First-principles data

Calculations on the reaction GeH3C4H9(g) → GeH2C4H9* + H* (dissociative adsorption) at neighbouring atoms of two dimers in one row (bare Si and bare Si) on (001)-oriented silicon with a clean 2×1 surface (2.36 nm² cell) with r2SCAN+rVV10 (remark: a state with two lone dangling bonds may have a lower, spin-polarized form) yield a Δμ⊥ of the cell (outward), products adsorbed relative to the surface before the step of 0.36 e Å.